r2SCAN run on Ir3Zn7 (No. 12) finished: interband ε_2 at 0.5 eV = 64, interband ε_2 at 0.75 eV = 39, interband ε_2 at 1 eV = 33, interband ε_2 at 1.25 eV = 27, interband ε_2 at 1.5 eV = 24, interband ε_2 at 2 eV = 15
r2SCAN run on MgRh2Ga2 (No. 127) finished: interband ε_2 at 0.5 eV = 22, interband ε_2 at 0.75 eV = 17, interband ε_2 at 1 eV = 22, interband ε_2 at 1.25 eV = 19, interband ε_2 at 1.5 eV = 16, interband ε_2 at 2 eV = 16
r2SCAN run on Ba2Zn3Al (No. 8) finished: interband ε_2 at 0.5 eV = 50, interband ε_2 at 0.75 eV = 49, interband ε_2 at 1 eV = 35, interband ε_2 at 1.25 eV = 24, interband ε_2 at 1.5 eV = 20, interband ε_2 at 2 eV = 14
r2SCAN run on La2Ga4Al3 (Cmce) finished: interband ε_2 at 0.5 eV = 95, interband ε_2 at 0.75 eV = 58, interband ε_2 at 1 eV = 46, interband ε_2 at 1.25 eV = 45, interband ε_2 at 1.5 eV = 46, interband ε_2 at 2 eV = 31
r2SCAN run on BaYPt10 (No. 47) finished: interband ε_2 at 0.5 eV = 78, interband ε_2 at 0.75 eV = 50, interband ε_2 at 1 eV = 47, interband ε_2 at 1.25 eV = 38, interband ε_2 at 1.5 eV = 30, interband ε_2 at 2 eV = 23
r2SCAN run on Hf6Pt7Al16 (No. 225) finished: interband ε_2 at 3 eV = 19, interband ε_2 at 5 eV = 9.5
r2SCAN run on Sc2Pd5Ag (No. 55) finished: interband ε_2 at 3 eV = 14, interband ε_2 at 5 eV = 7.5
r2SCAN run on RhPtGaAl (P4mm) finished: interband ε_2 at 0.5 eV = 51, interband ε_2 at 0.75 eV = 45, interband ε_2 at 1 eV = 19, interband ε_2 at 1.25 eV = 12, interband ε_2 at 1.5 eV = 12, interband ε_2 at 2 eV = 8.3
r²SCAN+rVV10 run on Ba2Au3ZnSb4 (No. 115) finished: interband ε_2 at 0.5 eV = 36, interband ε_2 at 0.75 eV = 17, interband ε_2 at 1 eV = 13, interband ε_2 at 1.25 eV = 12, interband ε_2 at 1.5 eV = 14, interband ε_2 at 2 eV = 15
r2SCAN run on Ti3Ni4P4 (No. 6) finished: interband ε_2 at 3 eV = 14, interband ε_2 at 5 eV = 8.5
r2SCAN run on RuCuZn3 (No. 63) finished: interband ε_2 at 0.5 eV = 64, interband ε_2 at 0.75 eV = 49, interband ε_2 at 1 eV = 34, interband ε_2 at 1.25 eV = 24, interband ε_2 at 1.5 eV = 21, interband ε_2 at 2 eV = 17
r2SCAN run on BaCuS2 (P4/nmm) finished: interband ε_2 at 3 eV = 1.6, interband ε_2 at 5 eV = 8.4